Calculated properties

When CsTlPdSe2 [Imm2] is calculated with DFT (PBEsol) (remark: doubtful), the hole mass (harmonic mean over directions) is 0.522 m_e.
We ran r2SCAN+rVV10 on C6H6BrN [P21/m, no. 11] (external pressure of 3 GPa) (remark: doubtful) and found that its hole mass (harmonic mean over directions) is 3.054 m_e.
When MgZn4SSe4 [R3m] (+1.5% biaxial strain in the (10-10) plane) is calculated with DFT (PBEsol), the hole mass (harmonic mean over directions) is 0.307 m_e, the energy relative to the unstrained cell is 3.182 meV/atom and the mean in-plane stress, positive in tension is 1.581 GPa.
We ran DFT (r2SCAN) on ScIn2BN4 [R3m] and found that its hole mass (harmonic mean over directions) is 0.512 m_e.
When ordered Ba0.5Sr0.5Se0.75Te0.25 [Pmmm, no. 47] (+2% (001) biaxial strain) is calculated with DFT (PBEsol), the hole mass (harmonic mean over directions) is 0.408 m_e, the energy relative to the unstrained cell is 5.789 meV/atom and the mean in-plane stress, positive in tension is 1.438 GPa.
We ran DFT (r2SCAN) on calcium zirconate [R-3c, no. 167] and found that its hole mass (harmonic mean over directions) is 0.779 m_e.
We ran DFT (r2SCAN) on KBiHf2O6 [Amm2, no. 38] and found that its hole mass (harmonic mean over directions) is 1.756 m_e.
We ran DFT (r2SCAN) on ordered Hg0.375Zn0.625S0.875Se0.125 [P3m1, no. 156] and found that its hole mass (harmonic mean over directions) is 0.437 m_e.
When Ba2P2O7 [C2/m] is calculated with DFT (r2SCAN) (remark: doubtful), the hole mass (harmonic mean over directions) is 2.878 m_e.
When zircon gadolinium vanadate ((100) biaxial strain, ε_∥ = +1.5%, ε_⊥ = 0) is calculated with DFT (PBEsol) (remark: doubtful), the hole mass (harmonic mean over directions) is 5.019 m_e.
We ran TPSS on ordered MgZnSi0.5Ge0.5O4 [Cm, no. 8] (external pressure of 16 GPa) and found that its hole mass (harmonic mean over directions) is 1.674 m_e.
We ran DFT (PBEsol) on InB3N4 [Amm2, no. 38] and found that its hole mass (harmonic mean over directions) is 0.553 m_e.
We ran DFT (PBEsol) on CsRbLi2GeO4 [P-1, no. 2] (remark: doubtful) and found that its hole mass (harmonic mean over directions) is 4.082 m_e.
We ran LAK on C10H8N6 [P21, no. 4] (remark: doubtful) and found that its hole mass (harmonic mean over directions) is 8.459 m_e.
When CS2 [P42/mnm] is calculated with DFT (LDA) (remark: doubtful), the hole mass (harmonic mean over directions) is 0.929 m_e.
We ran DFT (PBEsol) on defect chalcopyrite CdAl2Te4 [I-4] and found that its hole mass (harmonic mean over directions) is 0.280 m_e.